Computed values

dissociation of MoO2ClI into MoO2I and Cl in the gas phase | B2GP-PLYP-D3(BJ)//ωB97X-D3(BJ) (remark: not checked against measurements) | bond cleavage energy at 0 K: 4.39 eV
clean GaN(11-20), reaction GaH(g) → GaH* (adsorption of a growth species), 1.14 nm² cell | r²SCAN+rVV10 | shortest bond from the adsorbed Ga to the surface's N: 2.02 Å | shortest bond from the adsorbed Ga to the surface's Ga: 2.64 Å | shortest bond from the adsorbed H to the surface's Ga: 1.72 Å